DFT results

GGA-PBE gives marcasite-type nickel diantimonide(010) (12.7 Å thick film) a surface energy of 0.75 J/m2. MACE-MPA-0 (machine-learned potential) predicts that tetragonal ThRu2Ge2(100) in I4/mmm, no. 139 (6.4 Å thick film) has a surface energy of 1.62 J/m2.